DFT results

According to diffusion Monte Carlo on cohesion (with LDA's fixed nodes), trigonal MgBe2N2 (P-3m1, #164) has a DMC cohesive energy of 4.79 eV atom⁻¹. According to r²SCAN, orthorhombic FeAlTiO5 (Cmc2_1, #36) has a maximum local magnetic moment of 3.77 μB, a saturation magnetization of 0.00 T and a FM stabilisation energy against the most favourable competing order of -142 meV per magnetic atom. At the r²SCAN level, rhombohedral Mg2Cu3Zn (R-3m, #166) shows a mass per unit volume of 5.86 g/cm3, an energy relative to competing phases of -6 meV atom⁻¹, an atomisation energy per atom of 2.94 eV atom⁻¹ and a total density of states (TDOS) at EF of 0.36 per eV per atom. According to r2SCAN+U, Fe15O16 (P1) has a maximum local magnetic moment of 3.94 μB, a saturation magnetization of 0.14 T and a FM stabilisation energy against the most favourable competing order of -58 meV per magnetic atom. At the r²SCAN level, the (0 1 2) monoclinic Y2GaSn surface (P2_1/m, #11) shows an E_surf of 1.01 J/m^2. According to HSE, monoclinic MgZn2Te3 (Cc, #9) has a computed smallest valence-to-conduction band separation at the same k-point of 2.59 eV and a computed Eg^SOC of 2.29 eV. According to r2SCAN+rVV10, cubic Na2Sn2O3 (I2_13, #199) has a net spin moment of 0.00 μB per atom. At the r²SCAN level, tetragonal Sc2Ni3P4 (P-4m2, #115) shows a net spin moment of 0.00 μB per atom. At the r²SCAN level, trigonal Li2CeAs2 (P-3m1, #164) shows a shear modulus μ of 33 GPa and a Young's modulus E of 81 GPa. According to OFR2, tetragonal Rh2CrSn (I4/mmm, #139) has a maximum local magnetic moment of 2.75 μB, a saturation magnetization of 0.00 T, an absolute DOS spin polarization at EF of 0.00 % and a FM stabilisation energy against the most favourable competing order of -150 meV per magnetic atom. According to r²SCAN, the (2 1 1) tetragonal La2InGe2 surface (P4/mbm, #127) has an E_surf of 0.84 J/m^2. According to r²SCAN, rhombohedral Ti4CN3 (R-3m, #166) has a mass per unit volume of 5.29 g/cm3, an energy relative to competing phases of 11 meV atom⁻¹, an atomisation energy per atom of 6.81 eV atom⁻¹ and a total density of states (TDOS) at EF of 0.35 per eV per atom.